{"compound": "gaseous Cu(N2)⁻", "system": "singlet, anion of: (dinitrogen)copper", "method": "ωB97X-D3(BJ)", "harm. freq. (mode 1/3, ascending) [cm^-1]": 18, "harm. freq. (mode 2/3, ascending) [cm^-1]": 59, "harm. freq. (mode 3/3, ascending) [cm^-1]": 2496}
{"compound": "an isolated pair of neutral Mo and W atoms", "system": "lowest electronic state found, head-on collision, by centre-of-mass energy", "method": "scalar-relativistic ωB97M-V", "remark": "not checked against measurements; lacks spin-orbit coupling, which matters here", "r_min at 1 eV [angstrom]": 1.672, "r_min at 3 eV [angstrom]": 1.618, "r_min at 10 eV [angstrom]": 1.507, "r_min at 30 eV [angstrom]": 1.355, "r_min at 100 eV [angstrom]": 1.145}
{"compound": "zinc-blende InAs", "space_group": "F-43m", "system": "interstitial Li", "method": "r2SCAN+rVV10", "Bader charge on Li for defect charge state q = +1 [e]": 0.88}
{"compound": "Au", "space_group": "Fm3̄m, No. 225", "system": "free-standing (110) nanofilm (thickness 1.17 nm), 8 atomic layers", "method": "PBEsol on rescaled r2SCAN geometries", "remark": "this method missed its lab check on elements' work functions", "work function [eV]": 5.10}
{"compound": "bixbyite In₂O₃", "space_group": "Ia3̄, No. 206", "system": "sodium substituting for indium (Na_In), C2-symmetric In site, neutral", "method": "r²SCAN", "Na displacement from the ideal lattice site [angstrom]": 0.23}
{"compound": "gaseous SbO2F", "system": "name: fluorodioxoantimony", "method": "ωB97X-D3(BJ)", "Sb Hirshfeld charge [e]": 0.95, "Hirshfeld charge per O atom [e]": -0.37, "F Hirshfeld charge [e]": -0.21}
{"compound": "potassium interstitial in amorphous Ti₄₂C₁₇N₄₁", "system": "relaxed from the largest voids, mean over sites", "method": "r²SCAN", "remark": "a learned potential made the glass", "Bader charge of K at its equilibrium site [e]": 0.70, "V_B(K), relaxed site [Å3]": 14.7, "on-site magnetic moment of potassium in its relaxed configuration [μB]": 0.0, "shortest interatomic distance from K after relaxation [angstrom]": 2.48}
{"compound": "bare Pt(111)", "system": "reaction Ru(chd)(CO)3 → RuC9H8O3* (in which its Ru-C bond parts; Ru(chd)(CO)3 = tricarbonyl(1,3-cyclohexadiene)ruthenium), 1.07 nm² cell", "method": "RPBE//r2SCAN+rVV10", "remark": "not checked against measurements; its electronic state is in doubt", "energy of the adsorbed products relative to the separated reactants [eV]": -0.17}
{"compound": "zinc-blende InP", "space_group": "F-43m", "system": "Ru on In's site, charge +1", "method": "GGA-PBEsol", "remark": "from a small supercell, whose images affect the defect strongly", "d(Ru–P) for the 4 closest P atoms [angstrom]": 2.27, "stretching force constant between ruthenium and each of its 4 nearest phosphorus atoms [eV/Å²]": 9.1}
{"compound": "bare Si(001)-(2×1) surface, biaxial strain −3.0%", "system": "reaction SiH4(g) → SiH3* + H* (dissociative adsorption) at the two atoms of one dimer (bare Si and bare Si), 2.22 nm² cell", "method": "transition-state theory on RPBE//r2SCAN+rVV10", "remark": "r2SCAN+rVV10 missed its lab check on barriers", "decadic logarithm of the rate per available site in 1/s, from the gas phase over the barrier, at 1 Torr and 400 °C": -0.4, "decadic logarithm of the rate per available site in 1/s, from the gas phase over the barrier, at 1 Torr and 600 °C": 0.4, "decadic logarithm of the rate per available site in 1/s, from the gas phase over the barrier, at 1 Torr and 800 °C": 1.0, "decadic logarithm of the rate per available site in 1/s, from the gas phase over the barrier, at 1 Torr and 1000 °C": 1.4}
{"compound": "complex formation step C₆H₅N₃ + [Ru(H₂O)₆]³⁺ ⇌ [Ru(C₆H₅N₃)(H₂O)₅]³⁺ + H₂O in aqueous medium", "system": "ligand, in any protonation state: benzotriazole", "method": "LC-ωPBE-D3(BJ)/SMD//B3LYP-D4 with no outer waters", "remark": "the same calculation in ωB97M-V/SMD missed its lab check; the method's mean absolute error on like measurements is 8.8 log units", "log K for binding at 25 °C": 7.9}
{"compound": "subsurface interstitial O under the Al/Ir-terminated IrAl(110) surface", "system": "the most weakly bound atom of an adsorbed layer of 9.8 O atoms/nm² (5 per cell), with the others left on the surface, most stable site 2.15 to 4.3 Å deep", "method": "rev-vdW-DF2", "remark": "a whole plane shifted sideways, so it may depend on the slab's size; metastable, as a structure with a displaced host atom lies lower", "height of the oxygen atom over the uppermost atoms of the pristine surface [angstrom]": -3.21, "distance from the oxygen atom to its nearest aluminum neighbor [angstrom]": 1.85, "distance from the oxygen atom to its nearest iridium neighbor [angstrom]": 2.05, "distance between O and its nearest O neighbour in the adsorbed layer [angstrom]": 4.60, "Bader charge on O [e]": -1.41}
{"compound": "amorphous HfO₂ with 6.7×10¹⁴ OH/cm²", "system": "H2 adsorbed on a full inhibitor layer of (dimethylamino)trimethylsilane (bound by SiMe3(NMe2) + H* → SiC3H9* + C2H7N; 2.5 per nm²), 1.19 nm² cell", "method": "ωB97M-V//r2SCAN+rVV10", "remark": "r2SCAN+rVV10 missed its lab check on layers' densities and losses; one patch of a glass that a learned potential made", "E_ads of the molecule (negative = bound) [eV]": -0.15}
{"compound": "ZnInGaO4", "space_group": "R3m", "system": "Be on Zn's site, ordered model, neutral, 1e20 defects/cm³, averaged over directions", "method": "PBEsol (partly with r2SCAN force constants) + T-matrix and Boltzmann transport", "remark": "the same calculation in r2SCAN missed its lab check; the real, disordered material conducts heat much less well", "κ_L (300 K, boundary MFP 20 nm) [W/mK]": 4.94, "κ_L (300 K, boundary MFP 100 nm) [W/mK]": 8.63, "κ_L (300 K, boundary MFP 1000 nm) [W/mK]": 14.8}
{"compound": "Cd-doped tetragonal (P42/nmc) ZrO₂ with Cd on 3.12% of cation sites and compensating vacancies on 1.56% of O sites", "system": "stress-free, one quasi-random Zr31CdO63 cell", "method": "r²SCAN", "remark": "not checked against measurements", "mean electronic dielectric constant": 5.04}
{"compound": "gaseous GeH(OMe)⁺", "system": "doublet, cation of: hydrido(methoxo)germanium", "method": "ωB97X-D3(BJ)", "r(Ge-H) (center to ligand) [angstrom]": 1.570, "distance between Ge and O [angstrom]": 1.690, "angle H-Ge-O [deg]": 109}